Calculated properties

Within DFT (r2SCAN), NaTl3Br4 (Cmmm) (ε_[010] = +3%, uniaxial) is found to have an energy difference ΔE with respect to the unstrained lattice of 3.566 meV per atom and a stress along the uniaxial loading direction (positive for tension) of 1.025 GPa.

Within DFT (r2SCAN), PbSi6C (P-42m) is found to have a ρ of 4.255 g/cm^3, an average nearest-neighbor distance ⟨dNN⟩ of 2.168 angstrom, a unit cell dimension a of 5.396 angstrom, a cell length c of 5.196 angstrom and a mean Pb-site bond distance (CN = 4) of 2.549 angstrom.

Within DFT-PBEsol, Ba3TiZr2O9 (P-3m1) (remark: without LO-TO splitting) is found to have an ω_max(Γ) of 782 cm^-1.

CaZnO2 (P-4m2) was studied in DFT (LDA), where its lowest ω_opt(Γ) (< 0 if imaginary) equals 180.5 cm^-1.

Ga4BP4Sb (R3m) (P = 6 GPa) was studied in rev-vdW-DF2, where its electronic density of states near the Fermi level (within about 0.2 eV) equals 0.118 states/eV per atom.

ordered Mg0.25Cd0.25Zn0.5Te (Amm2) was studied in r2SCAN+D3(BJ) (remark: without LO-TO splitting), where its ω_max(Γ) equals 277 cm^-1.

Within DFT (r2SCAN), MgZn5S5Se (P3m1) is found to have a lowest ω_opt(Γ) (< 0 if imaginary) of 36.29 cm^-1, a mean phonon thermal conductivity κph at a temperature of 300 K of 13.45 W/m-K, a basal-plane (⊥ c) lattice thermal conductivity at T = 300 K of 15.60 W/m-K and an isotropic average of the lattice thermal conductivity tensor at 300 K in the absence of isotopic disorder of 13.98 W/m-K.

NiPt5Cu4Ga2 (C2/m) (P = 4 GPa) was studied in DFT (r2SCAN), where its lowest ω_opt(Γ) (< 0 if imaginary) equals 35.08 cm^-1.

Within DFT (LDA), LaCuNiP2 (I-4m2) is found to have an electronic density of states near the Fermi level (within about 0.2 eV) of 0.463 states/eV per atom.

SrB2SiS6 (P1) was studied in DFT (r2SCAN) (remark: without LO-TO splitting), where its ω_max(Γ) equals 711 cm^-1.

AgNi2VS4 (P-42m) (+2.4% [110] uniaxial strain, lateral dimensions fixed) was studied in optB86b-vdW, where its magnetic moment per atom equals 0.21 Bohr magnetons per atom.

Within SevenNet-0 (machine-learned potential), LaPtAs (I41md) is found to have a formation energy of -1.33 eV/atom.

LaPtPdAu (Pmmm) was studied in DFT-PBEsol, where its electronic density of states near the Fermi level (within about 0.2 eV) equals 0.250 states/eV per atom, its mean Fermi velocity ⟨vF⟩ equals 5.023 10⁵ m/s, its isotropic shear modulus μ (Hill approximation) equals 33.44 GPa, its aggregate Young's modulus Y (VRH) equals 92.77 GPa, its direction-averaged ωp equals 3.656 eV and its ρ0λ averaged over transport directions equals 27.54 10⁻¹⁶ Ω m².

Cu2CaSiSe4 (I-42m) was studied in DFT-PBEsol, where its computed minimum direct energy gap equals 1.202 eV.

W2IrRh (P4/mmm) was studied in hybrid DFT (HSE06), where its computed energy band gap equals 0.00 eV.

Cd2MnICl5 (Cm) was studied in optB86b-vdW (remark: doubtful: it includes the strain energy of another functional's geometry), where its mixing energy relative to Cd2MnI6 and Cd2MnCl6 in the P-31m structure equals 10.00 meV per atom.

Within hybrid DFT (HSE06), ScPdCdZn (F-43m) (remark: without LO-TO splitting) is found to have an ω_max(Γ) of 227 cm^-1.

Within GAM, TiAlRu2 (C2/m) is found to have an atomic volume of 14.0 Å^3/atom.

Within DFT-PBEsol, Hf2TiC3 (I4/mmm) is found to have an electronic density of states near the Fermi level (within about 0.2 eV) of 0.140 states/eV per atom, an isotropic shear modulus μ (Hill approximation) of 186.1 GPa, an aggregate Young's modulus Y (VRH) of 448.7 GPa, a C11 of 498.9 GPa, a C12 of 154.2 GPa and a C13 of 107.2 GPa.

BaO (F-43m) was studied in hybrid DFT (HSE06) (remark: doubtful: it includes the strain energy of another functional's geometry), where its formation energy equals -2.56 eV/atom. Experimentally, BaO (Fm-3m) has a formation enthalpy of -2.868 eV/atom.

Within r2SCAN+D3(BJ), SiCl3Br (Pmn21) is found to have a lowest ω_opt(Γ) (< 0 if imaginary) of 30.00 cm^-1.

Ca2PtAu (P4/mmm) was studied in DFT (r2SCAN), where its ρ equals 8.826 g/cm^3 and its average nearest-neighbor distance ⟨dNN⟩ equals 3.040 angstrom.

MgCuZnCdSe4 (I-4) was studied in DFT (LDA), where its electronic density of states near the Fermi level (within about 0.4 eV) equals 0.578 states/eV per atom.

Zr4GaZnC2 (P-6m2) was studied in DFT-PBEsol, where its electronic density of states near the Fermi level (within about 0.2 eV) equals 0.628 states/eV per atom, its isotropic shear modulus μ (Hill approximation) equals 36.51 GPa, its aggregate Young's modulus Y (VRH) equals 99.83 GPa, its C11 equals 247.9 GPa, its C12 equals 93.62 GPa and its C13 equals 64.43 GPa.

Within r2SCAN+rVV10, SrCa2LaIr (P4/mmm) is found to have a computed energy band gap of 0.00 eV.

Within N12, AgTlS (P3m1) (keeping the KTlS lattice) is found to have a computed energy band gap of 0.52 eV.

Within hybrid DFT (HSE06), W3Ta (R-3m) is found to have an electronic density of states near the Fermi level (within about 0.4 eV) of 0.324 states/eV per atom.

CsRbHgGeSe4 (I222) was studied in WC, where its hole effective mass (harmonic mean over directions) equals 0.576 m_0 and its mixing energy relative to Rb2HgGeSe4 and Cs2HgGeSe4 in the I-42m structure equals 2.241 meV per atom.

Mg2SSe (P-4m2) (+1% biaxial strain in the (100) plane) was studied in DFT (r2SCAN), where its energy difference ΔE with respect to the unstrained lattice equals 1.372 meV per atom and its average in-plane stress (tensile positive) equals 0.935 GPa.

Zr2As (P4/nmm) was studied in DFT-PBEsol, where its lowest ω_opt(Γ) (< 0 if imaginary) equals 93.08 cm^-1.

Within DFT-PBEsol, BeMg3Te4 (Cm) (-1.5% uniaxial strain along [010], other dimensions held) is found to have a lowest ω_opt(Γ) (< 0 if imaginary) of 34.94 cm^-1, an average high-frequency dielectric constant of 6.177 and a long-wavelength index of refraction (isotropic average) of 2.485.

LiNbPtHg (F-43m) was studied in LC-ωPBE, where its atomic volume equals 15.4 Å^3/atom.